compound  space group  system  theory  remark  result
a-InGaZnO (In:Ga:Zn = 1:3:6)  -  O atom (neighbours Zn at 1.88 Å (which has 4 O), Zn at 1.89 Å (4 O), Zn at 1.92 Å (3 O), Zn at 2.37 Å (4 O); 2.66 Å from the defect) at interstitial H (charge -1; as H on metal; nearest metals Zn at 1.7 Å, Zn at 1.7 Å, Zn at 3.1 Å, Zn at 3.1 Å and Zn at 3.3 Å)  LAK ΔSCF on r²SCAN geometries  not checked against measurements; a learned potential made the glass; usually not the lowest form at this charge; without the cell's charged background, about 0.2 eV higher per unit of positive charge  ΔBE(O 1s) relative to the O mean in the defect-free film -0.99 eV
Al2O3 film on the GaN(0001) substrate  -  O atom (bonded to 3 Al at 1.78 to 1.85 Å; 3.5 Å from the defect's centre; 1.4 Å into the amorphous Al2O3 from the interface at the N face (000-1) of GaN) at an N dangling bond (backed by three Ga) with O in place of the N (charge 0; 1.2 Å into the GaN from the interface at the N face (000-1) of GaN) in a stack  HSE06 ΔSCF  atoms' shifts narrowly missed their lab check; one small model of the interface; the glass has partly ordered  oxygen 1s binding energy minus its average over the interior of the amorphous Al2O3 lacking the defect 0.68 eV
model 2 of an amorphous SiO2 film on amorphous InGaZnO4  -  O atom (bonded to 1 H at 0.96 Å, 1 Si at 1.68 Å and 1 In at 2.39 Å; bonded to the added H; 2.0 Å into the amorphous SiO2 from the interface) at interstitial H (charge +1; 2.8 Å into the amorphous SiO2 from the interface) in a stack  r²SCAN ΔSCF on HSE06 geometries  atoms' shifts narrowly missed their lab check; one small model of the interface  change in the same atom's O 1s binding energy on introducing the defect 3.90 eV
amorphous indium-zinc oxide (1:3 In:Zn)  -  O atom (neighbours Zn at 1.98 Å (which has 4 O), Zn at 2.02 Å (4 O), In at 2.17 Å (5 O), In at 2.37 Å (6 O)), pristine, quenched model 6  LAK ΔSCF on r²SCAN geometries  not checked against measurements; a learned potential made the glass  ΔBE(O 1s) relative to the O mean in the defect-free film 0.33 eV
amorphous HfO2 surface at a coverage of 6.7 F atoms per nm²  -  O atom (in CHO2; bonded to C, and to Hf of the surface; one of 2 alike) of reacted HCOOH (split into CHO2 (on Hf) and H (on O)), areal coverage of 0.84 per square nanometer  PBEsol ΔSCF on r²SCAN+rVV10 geometries  not checked against measurements; one small patch, and a learned potential made the glass; the surface is metastable, as it has a lower form; other products may be lower  ΔBE(O 1s) vs. O bonded to C in HCOOH(g) -1.46 eV
amorphous HfO2 on amorphous InGaZn4O7  -  O atom (bonded to 3 Zn at 1.98 to 2.01 Å and 1 In at 2.22 Å; 3.4 Å from the defect's centre; 3.3 Å into the amorphous InGaZn4O7 from the interface) at an O vacancy with added N (charge -1; 0.9 Å into the amorphous InGaZn4O7 from the interface) in a stack  HSE06 ΔSCF  atoms' shifts narrowly missed their lab check; one small model of the interface  change in the same atom's O 1s binding energy on introducing the defect -0.03 eV
Al2O3/Ge(001) stack  -  O atom (bonded to 1 Al at 1.86 Å and 2 Ge at 1.91 to 1.93 Å; 4.2 Å from the defect's centre; 0.6 Å into the amorphous Al2O3 from the interface) at a Ge dangling bond (backed by three Ge) with N in place of the Ge (charge -2; 1.2 Å into the Ge from the interface) in a stack  r²SCAN ΔSCF on HSE06 geometries  atoms' shifts narrowly missed their lab check; one small model of the interface  oxygen 1s binding energy minus its average over the interior of the amorphous Al2O3 lacking the defect 0.18 eV
amorphous Al2O3 between Mo(110) electrodes with 6.2 more O per nm²  -  O atom (bonded to 3 Al at 1.76 to 1.94 Å; 2.7 Å from the defect's centre; 3.6 Å into the amorphous Al2O3 from the electrode's outer plane) at interstitial Cl (2.2 Å into the amorphous Al2O3 from the electrode's outer plane) in a stack  PBEsol ΔSCF on r²SCAN geometries  atoms' shifts narrowly missed their lab check; one small model of the interface; the stack has a lower, rebuilt form; includes a wider rearrangement of the stack; the shift's zero is unsure by a few tenths of an eV  O 1s BE shift (reference: mean peak position in defect-free amorphous Al2O3, 3–5.5 Å from the metal) -0.50 eV; initial-state component of the O 1s CLS vs. the mean line in defect-free a-Al2O3 at 3–5.5 Å from the metal -0.55 eV; screening part of the O 1s XPS chemical shift, measured from the mean line position 3–5.5 Å away from the metal in amorphous Al2O3 with the defect absent 0.05 eV
amorphous indium-gallium oxide (1:2 In:Ga)  -  O atom (neighbours Ga at 1.88 Å (which has 4 O), Ga at 1.96 Å (6 O), Ga at 2.12 Å (4 O), In at 2.24 Å (6 O); 2.52 Å from the defect) at an O vacancy holding two H (charge 0; as two H on metals; the missing O was bonded to 3 Ga; nearest metals Ga at 1.9 Å, Ga at 2.3 Å, Ga at 2.4 Å, Ga at 2.9 Å and Ga at 3.0 Å)  LAK ΔSCF on r²SCAN geometries  not checked against measurements; a learned potential made the glass  ΔBE(O 1s) relative to the O mean in the defect-free film -0.10 eV
amorphous indium-gallium oxide (3:1 In:Ga)  -  O atom (of those within 4 Å) whose 1s level changes most at interstitial H (charge -1)  r²SCAN ΔSCF  not checked against measurements; a learned potential made the glass; without the cell's charged background, about 0.2 eV higher per unit of positive charge; some sites may ionize in a larger cell; some sites aren't minima in HSE06; some sites include a lasting rearrangement of the glass; most sites probably have a lower form  mean O 1s core-level binding-energy shift over 34 sites (relative to the O mean in the defect-free film) -0.37 eV; O 1s BE shift vs. the defect-free film's O mean (lowest of 34 sites) -1.00 eV; O 1s core-level shift (CLS) from the mean O 1s BE of the defect-free film, maximum across 34 sites 0.34 eV; chemical shift of the O 1s binding energy with respect to its average in the defect-free film, averaged over the 8 O atoms bound to 2 In and 1 Ga -0.25 eV; avg. ΔBE(O 1s) (10 sites bonded to 3 In, vs. mean O BE of the defect-free film) -0.60 eV; chemical shift of the O 1s binding energy with respect to its average in the defect-free film, averaged over the 3 O atoms bound to 3 In and 1 Ga -0.20 eV
a-Al2O3 on a-SiO2  -  O atom (bonded to 2 Si at 1.62 to 1.63 Å with an angle of 136°; 4.8 Å from the defect's centre; 2.6 Å into the amorphous SiO2 from the interface) at an O vacancy (charge 0; 4.8 Å into the amorphous SiO2 from the interface) in a stack  r²SCAN ΔSCF on HSE06 geometries  atoms' shifts narrowly missed their lab check; one small model of the interface; includes this model's interface dipole  oxygen 1s binding energy minus its average over the interior of the amorphous Al2O3 lacking the defect 0.69 eV
a-InGaZnO (In:Ga:Zn = 1:3:2)  -  O atom (neighbours Ga at 1.84 Å (which has 4 O), Zn at 1.90 Å (4 O), Zn at 1.91 Å (4 O); 3.25 Å from the defect) at an O vacancy (charge 0; the missing O was bonded to 2 In and 1 Ga; nearest metals In at 1.3 Å, In at 1.8 Å, Ga at 2.9 Å, Zn at 3.3 Å and Zn at 3.5 Å)  HSE06 ΔSCF on r²SCAN geometries  not checked against measurements; a learned potential made the glass  ΔBE(O 1s) relative to the O mean in the defect-free film -0.15 eV
MgO  Fm-3m  Al on Mg's site next to F on O's site, charge 0, atom: O with 1 Al at 1.92 Å and 5 Mg at 2.14 to 2.24 Å, 1.9 Å from the defect  PBEsol ΔSCF on r²SCAN geometries  such values missed their lab check  O 1s core-level shift relative to the perfect crystal 0.43 eV
a-InGaZnO (In:Ga:Zn = 5:1:6)  -  O atom (neighbours In at 2.09 Å (which has 5 O), Zn at 2.15 Å (4 O), Zn at 2.16 Å (5 O), In at 2.26 Å (6 O)), pristine, quenched model 5  r²SCAN ΔSCF  not checked against measurements; a learned potential made the glass  ΔBE(O 1s) relative to the O mean in the defect-free film 0.02 eV
Mo(110), with half a layer of O in threefold hollows (2×1)  -  O atom (in C12H10Co2O6; bonded to C, and to 2 Mo of the surface) of reacted dicobalt hexacarbonyl tert-butylacetylene (rearranged), coverage 0.55 per nm²  RPBE ΔSCF on r²SCAN+rVV10 geometries  not checked against measurements; other products may be lower  ΔE_B(O 1s) + Φ(adsorbate-free surface), relative to gaseous Co2(CO)6(HC≡CtBu), O bonded to C -2.88 eV
amorphous In-Ga oxide (In:Ga = 2:1)  -  O atom (neighbours Ga at 1.92 Å (which has 6 O), Ga at 1.97 Å (5 O), In at 2.06 Å (5 O); 2.52 Å from the defect) at an O vacancy (charge 0; the missing O was bonded to 2 In and 1 Ga; nearest metals Ga at 1.5 Å, In at 1.9 Å, In at 2.4 Å, In at 3.2 Å and Ga at 3.3 Å)  HSE06 ΔSCF on r²SCAN geometries  not checked against measurements; a learned potential made the glass  ΔBE(O 1s) relative to the O mean in the defect-free film -0.38 eV
amorphous indium-zinc oxide (1:5 In:Zn)  -  O atom (neighbours Zn at 1.89 Å (which has 3 O), Zn at 1.94 Å (4 O), Zn at 1.98 Å (4 O), Zn at 2.00 Å (4 O); 3.04 Å from the defect) at an O vacancy (charge +2; the missing O was bonded to 1 In and 3 Zn; nearest metals Zn at 2.4 Å, Zn at 2.5 Å, Zn at 2.7 Å, Zn at 3.1 Å and In at 3.1 Å)  LAK ΔSCF on r²SCAN geometries  not checked against measurements; a learned potential made the glass; includes a lasting rearrangement of the glass; without the cell's charged background, about 0.2 eV higher per unit of positive charge  ΔBE(O 1s) relative to the O mean in the defect-free film 0.48 eV
a-InGaZnO (In:Ga:Zn = 4:1:1)  -  O atom (neighbours In at 2.13 Å (which has 5 O), In at 2.16 Å (5 O), In at 2.29 Å (6 O), In at 2.49 Å (6 O); 3.67 Å from the defect) at an O vacancy holding one H (charge +1; as H on metal; the missing O was bonded to 3 In; nearest metals In at 2.1 Å, In at 2.2 Å, In at 2.9 Å, In at 3.7 Å and In at 3.7 Å)  HSE06 ΔSCF on r²SCAN geometries  not checked against measurements; a learned potential made the glass; without the cell's charged background, about 0.2 eV higher per unit of positive charge  ΔBE(O 1s) relative to the O mean in the defect-free film 0.08 eV
amorphous In-Ga-Zn oxide (In:Ga:Zn = 2:1:1)  -  O atom (of those within 4 Å) whose 1s level changes most at an O vacancy holding one H (charge -1; with two electrons trapped on metals)  HSE06 ΔSCF on r²SCAN geometries  not checked against measurements; a learned potential made the glass; without the cell's charged background, about 0.2 eV higher per unit of positive charge; most sites may ionize in a larger cell; some sites aren't minima in HSE06; some sites include a lasting rearrangement of the glass; most sites are probably less stable than at charge +1  chemical shift of the O 1s binding energy with respect to its average in the defect-free film, averaged over the 3 O atoms bound to 3 In and 1 Zn -0.37 eV; site-averaged O 1s CLS in 1 In + 1 Ga + 1 Zn coordination (5 sites, site BE minus mean O BE in the defect-free film) -0.37 eV
bare Cu2O(111)  -  O atom (bonded to C, and to Cu of the surface; accepting an H bond from O) of intact adsorbed acetylacetone (enol), coverage 0.81 per nm²  PBEsol ΔSCF on r²SCAN+rVV10 geometries  not checked against measurements; another termination may be more stable; the surface is metastable, as it has a lower form; includes a rearrangement of the slab; less sure, as electrons probably drifted into a level that the hole pulls down  O 1s binding energy shift relative to O bonded to C in gas-phase acetylacetone 0.25 eV
m-HfO2(010) sandwiched by Pt(111) electrodes  -  O atom (bonded to 3 Hf at 1.98 to 2.17 Å; 3.7 Å from the defect's centre; 4.4 Å into the monoclinic HfO2(010) from the electrode's outer plane) at C on O's site (1.3 Å outside the electrode's outer plane) in a stack  PBEsol ΔSCF on r²SCAN geometries  atoms' shifts narrowly missed their lab check; one small model of the interface; atoms move off their sites  change in the same atom's O 1s binding energy on introducing the defect 0.26 eV; O 1s chemical shift due to initial-state effects, relative to the same atom in the defect-free system 0.30 eV; ΔE_B^final(O 1s), screening term only, vs. the same atom without the defect -0.04 eV
a-InGaZnO (In:Ga:Zn = 2:1:3)  -  O atom (neighbours Zn at 2.00 Å (which has 4 O), Zn at 2.02 Å (4 O), Zn at 2.07 Å (4 O), In at 2.12 Å (4 O); 2.32 Å from the defect) at an O vacancy (charge +2; the missing O was bonded to 2 In and 1 Zn; nearest metals Zn at 2.1 Å, In at 2.4 Å, In at 2.8 Å, Zn at 3.1 Å and Zn at 3.1 Å)  LAK ΔSCF on r²SCAN geometries  not checked against measurements; a learned potential made the glass; includes a lasting rearrangement of the glass; without the cell's charged background, about 0.2 eV higher per unit of positive charge  ΔBE(O 1s) relative to the O mean in the defect-free film 0.56 eV
a-HfO2 on a-InGa3Zn2O8  -  O atom (bonded to 3 Hf at 2.05 to 2.21 Å; 3.1 Å from the defect's centre; 3.4 Å into the amorphous HfO2 from the interface) at an O vacancy with added 2 F (charge 0; 1.4 Å into the amorphous HfO2 from the interface) in a stack  HSE06 ΔSCF  atoms' shifts narrowly missed their lab check; one small model of the interface; includes a wider rearrangement of the stack  oxygen 1s binding energy minus its average over the interior of the amorphous HfO2 lacking the defect -0.46 eV
a-Al2O3 on a-InGaZn4O7  -  added O atom (bonded to 2 Al at 1.80 to 1.86 Å and 1 Ga at 2.02 Å; 0.6 Å into the amorphous Al2O3 from the interface) at interstitial O (charge -2; 0.6 Å into the amorphous Al2O3 from the interface) in a stack  HSE06 ΔSCF  atoms' shifts narrowly missed their lab check; one small model of the interface; includes a wider rearrangement of the stack  oxygen 1s binding energy minus its average over the interior of the amorphous Al2O3 lacking the defect -1.65 eV